According to G₀W₀@r²SCAN, CaMgO<sub>7</sub>Si<sub>2</sub>Sr [P2<sub>1</sub>] has a computed excess of the least direct gap over the band gap by G0W0, before the exciton of 0.40 eV.